Simulation summary

## RhAsSe (P213)
r2SCAN results
D$_{calc}$: 8.02 g/cm^3
E$_{compound}$ − E$_{competing}$ phases: 10 meV atom⁻¹
energy of cohesion: 4.28 eV atom⁻¹
measured: RhAsSe (pyrite-type derivative): density = 8.16 g/cm³ (298 K, X-ray density)

## SnO (Iba2)
r2SCAN+rVV10 results
D$_{calc}$: 5.65 g/cm^3
E$_{compound}$ − E$_{competing}$ phases: 62 meV atom⁻¹
energy of cohesion: 4.51 eV atom⁻¹
measured: SnO (P4/nmm): cohesive energy = 837.1 kJ/mol (atomisation enthalpy at 298 K); SnO (tetragonal, P4/nmm): density = 6.446 g/cm³

## Pd$_3$Tl$_2$Se$_2$ (R$\bar{3}$m)
r2SCAN+rVV10 results
D$_{calc}$: 10.16 g/cm^3
E$_{compound}$ − E$_{competing}$ phases: -22 meV atom⁻¹
energy of cohesion: 3.75 eV atom⁻¹
N(E$_F$): 0.47 per eV per atom

## TiNb$_3$Hg (I4mm)
r2SCAN+rVV10 results
D$_{calc}$: 9.70 g/cm^3
E$_{compound}$ − E$_{competing}$ phases: 57 meV atom⁻¹
energy of cohesion: 5.20 eV atom⁻¹
N(E$_F$): 1.18 per eV per atom

## Cs$_2$KSb (F$\bar{4}$3m)
r2SCAN results
D$_{calc}$: 3.95 g/cm^3
E$_{compound}$ − E$_{competing}$ phases: 19 meV atom⁻¹
energy of cohesion: 1.73 eV atom⁻¹

## Au2Cd2In (P-3m1), no spin
r2SCAN results
D$_{calc}$: 11.35 g/cm^3
energy of cohesion: 2.52 eV atom⁻¹
N(E$_F$): 0.238 per eV per atom

## LuOCl (R$\bar{3}$m)
r2SCAN+D4 results
D$_{calc}$: 6.83 g/cm^3
E$_{compound}$ − E$_{competing}$ phases: -98 meV atom⁻¹

## LiScZrAl$_3$ (R$\bar{3}$m)
r2SCAN results
D$_{calc}$: 3.47 g/cm^3
energy of cohesion: 4.09 eV atom⁻¹
N(E$_F$): 0.489 per eV per atom

## K$_3$Ba$_2$Bi$_3$ (I4cm)
r2SCAN+rVV10 results
D$_{calc}$: 4.89 g/cm^3
energy of cohesion: 2.65 eV atom⁻¹

## LuAuIn (P$\bar{6}$m2)
r2SCAN results
D$_{calc}$: 12.15 g/cm^3
E$_{compound}$ − E$_{competing}$ phases: 100 meV atom⁻¹
energy of cohesion: 4.08 eV atom⁻¹
N(E$_F$): 0.32 per eV per atom

## Li$_3$MnOF$_3$ (P4/nmm)
r2SCAN+U results
D$_{calc}$: 3.38 g/cm^3
E$_{compound}$ − E$_{competing}$ phases: 44 meV atom⁻¹

## Ti$_2$Cd (I4/mmm)
r2SCAN results
D$_{calc}$: 6.34 g/cm^3
E$_{compound}$ − E$_{competing}$ phases: -37 meV atom⁻¹
energy of cohesion: 3.56 eV atom⁻¹
N(E$_F$): 0.56 per eV per atom

## In$_2$GeP$_2$ (R3m)
r2SCAN results
D$_{calc}$: 4.78 g/cm^3
energy of cohesion: 3.32 eV atom⁻¹

## SrMg$_2$In$_2$ (I4/mmm)
PBEsol results
D$_{calc}$: 4.43 g/cm^3
N(E$_F$): 0.55 per eV per atom

## LiSr$_2$PdH$_5$ (P4mm)
r2SCAN results
D$_{calc}$: 4.38 g/cm^3
E$_{compound}$ − E$_{competing}$ phases: 37 meV atom⁻¹
energy of cohesion: 2.90 eV atom⁻¹
N(E$_F$): 0.07 per eV per atom

## NdSb$_2$ (Cmce)
r2SCAN+rVV10 results
D$_{calc}$: 7.34 g/cm^3
E$_{compound}$ − E$_{competing}$ phases: 2 meV atom⁻¹
N(E$_F$): 0.25 per eV per atom

## Rb3PdP (Cmcm)
r2SCAN+rVV10 results
D$_{calc}$: 3.61 g/cm^3
energy of cohesion: 2.35 eV atom⁻¹
N(E$_F$): 0.331 per eV per atom

## LiHfCuP$_2$ (P3m1)
LDA results
D$_{calc}$: 7.03 g/cm^3
N(E$_F$): 0.11 per eV per atom

## LiCd2BrCl4 (Cm)
r2SCAN+D4 results
D$_{calc}$: 3.91 g/cm^3
E$_{compound}$ − E$_{competing}$ phases: 25 meV atom⁻¹

## Ca$_2$TiO$_4$ (Pbam), no spin
r2SCAN results
D$_{calc}$: 3.77 g/cm^3
energy of cohesion: 6.23 eV atom⁻¹

## CsTl$_3$I$_4$ (Pm$\bar{3}$m)
r2SCAN+rVV10 results
D$_{calc}$: 5.69 g/cm^3
E$_{compound}$ − E$_{competing}$ phases: 58 meV atom⁻¹
energy of cohesion: 2.64 eV atom⁻¹

## Y$_5$IrTe$_4$ (R$\bar{3}$m)
r2SCAN+rVV10 results
D$_{calc}$: 6.78 g/cm^3
E$_{compound}$ − E$_{competing}$ phases: 88 meV atom⁻¹
energy of cohesion: 5.35 eV atom⁻¹
N(E$_F$): 0.38 per eV per atom

## KHgPb (P6$_3$/mmc)
r2SCAN results
D$_{calc}$: 7.89 g/cm^3
E$_{compound}$ − E$_{competing}$ phases: 94 meV atom⁻¹
energy of cohesion: 1.58 eV atom⁻¹
N(E$_F$): 0.40 per eV per atom

## Sc3P (Pnma)
PBE results
D$_{calc}$: 3.34 g/cm^3
E$_{compound}$ − E$_{competing}$ phases: -6 meV atom⁻¹
energy of cohesion: 4.78 eV atom⁻¹
N(E$_F$): 0.83 per eV per atom